When a metal with a share of the trapped electrons at an O vacancy holding one H (charge -1; with two electrons trapped on metals) in low-density a-InGaZnO4 (ρ = 5.53 g/cm³) is calculated with LAK ΔSCF on r2SCAN geometries (remark: not checked against measurements; a learned potential made the glass; some sites may ionize in a larger cell; some sites aren't minima in HSE06; some sites include a lasting rearrangement of the glass; most sites are probably less stable than at charge +1), the 1σ scatter in ΔE_B(In 3d) over 32 sites where the atom is In is 0.29 eV and the 1σ scatter in ΔE_B(Zn 2p) over 12 sites where the atom is Zn is 0.39 eV. We ran LAK ΔSCF on r2SCAN geometries on a metal with a share of the trapped electrons at interstitial H (charge -1; with two electrons trapped on metals) in amorphous In-Zn oxide (In:Zn = 1:2) (remark: not checked against measurements; a learned potential made the glass; most sites may ionize in a larger cell; most sites include a lasting rearrangement of the glass; most sites are probably less stable than at charge +1) and found that its 1σ scatter in ΔE_B(In 3d) over 32 sites where the atom is In is 0.27 eV and its 1σ scatter in ΔE_B(Zn 2p) over 16 sites where the atom is Zn is 0.35 eV. When the nearest metal to an H on metal at an O vacancy holding two H (charge +2) in amorphous In-Ga-Zn oxide (In:Ga:Zn = 5:1:3) is calculated with LAK ΔSCF on r2SCAN geometries (remark: not checked against measurements; a learned potential made the glass; some sites include a lasting rearrangement of the glass), the 1σ scatter in ΔE_B(In 3d) over 5 sites where the atom is In is 0.28 eV.